Calculated properties

Q: What does r2SCAN+rVV10//rev-vdW-DF2 give for N2H4 on C6H6-precovered Mo(110) (1.7 C6H6/nm²) (supercell area of 1.75 nm²) (remark: the same calculation in rev-vdW-DF2 missed its lab check on clean surfaces; the clean surface's cell may differ in width)?
A: The change in E_ads with respect to the pristine surface (positive = less strongly bound) is 0.42 eV.

Q: What does RPBE//rev-vdW-DF2 give for NH2 adsorbed on Ru(10-15) precovered with 1.2 dmbd per nm² (1.69 nm² cell, dmbd: 2,3-dimethylbutadiene) (remark: the same calculation in rev-vdW-DF2 missed its lab check on clean surfaces; the clean surface's cell may differ in width)?
A: The change in E_ads with respect to the pristine surface (positive = less strongly bound) is 0.04 eV.

Q: What does r2SCAN+rVV10//rev-vdW-DF2 give for CH3CH2O adsorbed on Rh(111) precovered with 2.5 Me-amd per nm² (1.57 nm² cell, Me-amd: N,N'-dimethylacetamidinate) (remark: the same calculation in rev-vdW-DF2 missed its lab check on clean surfaces; the slab's lower magnetic state isn't used; the clean surface's cell may differ in width)?
A: The change in E_ads with respect to the pristine surface (positive = less strongly bound) is 0.04 eV.

Task: estimate the r2SCAN+rVV10//rev-vdW-DF2 result for AlH3(N(CH3)3) adsorbed on Ir(111) precovered with 3.1 acac per nm² (1.61 nm² cell, acac: acetylacetonate) (remark: the same calculation in rev-vdW-DF2 missed its lab check on clean surfaces; a bond is so stretched that an adsorbate may be little more than its pieces; the layer rearranges into a higher form than its reference, and a lower one may exist; an adsorbed state may be short-lived; it may split as it lands; the layer has a lower arrangement that the search missed; the search may have missed a lower arrangement of the layer; the clean surface's cell may differ in width).
Answer: change in E_ads with respect to the pristine surface (positive = less strongly bound) 1.17 eV